Sr4CuAu in P4/mmm / DFT (r2SCAN) / E_f -0.21 eV/atom
Ti2CoPb in F-43m, fixed Ti2CoAl cell / SevenNet-0 (machine-learned potential) / lowest Γ-point phonon frequency excluding acoustic modes (imaginary reported as negative) 128.0 1/cm
BaPdO3 in P63mc / hybrid DFT (HSE06) / calculated bandgap energy 3.37 eV
Pt2Au3 in R-3m, +2% biaxial strain in the (0001) plane, other dimensions held / optB86b-vdW / average DOS within approximately ±0.2 eV of the Fermi level 0.497 states/eV per atom
TiNi2Si2 in I4/mmm / HSEsol / lowest Γ-point phonon frequency excluding acoustic modes (imaginary reported as negative) 157.4 1/cm
YPd2Zn in Fm-3m / MS2 / volume 17.5 Å³/atom
MgHg2Zn2S5 in R3m / DFT-PBEsol / harmonic mean of the directional hole effective masses 0.284 m₀ / Hill-averaged shear modulus G_H 20.42 GPa / VRH-averaged elastic modulus E 55.44 GPa / elastic stiffness coefficient c11 89.82 GPa / elastic stiffness coefficient c12 50.59 GPa
Fr5CuO2Te in P4/mmm, -3% (110) biaxial strain, out-of-plane dimension fixed / hybrid DFT (HSE06) (remark: without LO-TO splitting) / highest Γ-point phonon frequency 625 1/cm
ZnTaN2 in I41/amd / PET-MAD-S 1.6 (machine-learned potential) / Hill-averaged shear modulus G_H 142.7 GPa / VRH-averaged elastic modulus E 365.2 GPa / elastic stiffness coefficient c11 582.0 GPa / elastic stiffness coefficient c12 254.1 GPa / elastic stiffness coefficient c13 129.5 GPa / elastic stiffness coefficient c33 387.3 GPa
Ba2AuIn3 in Cm, +1.5% equibiaxial strain in (001) / DFT (r2SCAN) / lowest Γ-point phonon frequency excluding acoustic modes (imaginary reported as negative) 27.90 1/cm
In3GaPSb3 in R3m / hybrid DFT (HSE06) / volume 31.1 Å³/atom
Ta2WSi6 in C222 / DFT-PBEsol / volume 14.0 Å³/atom